Within rVV10, the hafnium zirconium niobium sulfide Hf$_2$Zr$_2$NbS$_{10}$ (space group No. 164) is found to have an average DOS within approximately ±0.4 eV of the Fermi level of 0.224 states/eV per atom.
The Hf$_{\mathrm{Sc}}$ defect in Sc-Mn-Pd compound Sc$_2$MnPd$_9$ (space group No. 123) (1 of 4 replaced) was studied in r2SCAN+rVV10, where its average DOS within approximately ±0.4 eV of the Fermi level equals 0.676 states/eV per atom, its spin polarization near the Fermi level equals -1.48 %, its cell spin magnetic moment equals 9.476 Bohr magnetons and its largest local spin magnetic moment μ$_{spin}$ equals 4.309 Bohr magnetons.
The Cd$_{\mathrm{In}}$ defect in InGa$_3$N$_2$Sb$_2$ (space group No. 5) (1 of 4 replaced) was studied in r2SCAN, where its average DOS within approximately ±0.4 eV of the Fermi level equals 0.183 states/eV per atom.
Within HSE06, ZrRh3Ge2 (space group P63/mmc) is found to have an average DOS within approximately ±0.4 eV of the Fermi level of 0.232 states/eV per atom.
Within r2SCAN, HfZrNi2Ge4 (space group P4mm) is found to have an average DOS within approximately ±0.4 eV of the Fermi level of 0.601 states/eV per atom.
The Ir$_{\mathrm{Pt}}$ defect in hexagonal PtSn (1 of 16 replaced) was studied in r2SCAN+rVV10 (remark: doubtful), where its average DOS within approximately ±0.4 eV of the Fermi level equals 0.317 states/eV per atom.
Within optPBE-vdW, the V$_{\mathrm{As}}$ (q = 0) defect in ytterbium rhodium arsenide Yb$_4$Rh$_7$As$_6$ (space group No. 229) (supercell size: 34 atoms) (remark: 4f moments left out) is found to have an average DOS within approximately ±0.4 eV of the Fermi level of 0.439 states/eV per atom and a largest local spin magnetic moment μ$_{spin}$ of 0.000 Bohr magnetons.
Within LDA, the Ge$_{\mathrm{Si}}$ (q = 0) defect (site 5 of 7) in GeSi$_7$C$_7$Sn (space group No. 8) (supercell size: 48 atoms) is found to have an average DOS within approximately ±0.4 eV of the Fermi level of 0.079 states/eV per atom.
Hf substituting for Mo in Mo3Ir (space group Pm-3n) (4.17% Hf) was studied in PBEsol (remark: doubtful), where its average DOS within approximately ±0.4 eV of the Fermi level equals 1.071 states/eV per atom.
Within HISS, Pd5AuAl6 (space group P2/m) is found to have an average DOS within approximately ±0.4 eV of the Fermi level of 0.229 states/eV per atom.
the titanium iron arsenide TiFeAs (space group No. 189) was studied in optB88-vdW, where its average DOS within approximately ±0.4 eV of the Fermi level equals 0.837 states/eV per atom.
Within HSE12s, the Ga$_{\mathrm{Ge}}$ defect in scandium rhodium germanide Sc$_4$Rh$_7$Ge$_6$ (space group No. 229) (1 of 12 replaced) is found to have an average DOS within approximately ±0.4 eV of the Fermi level of 0.346 states/eV per atom.